Crystal & Symmetry & Method & Volume [Å³ per atom] \\
\hline
Ca4Al6CrO16 & I-4 & r2SCAN & 14.8 \\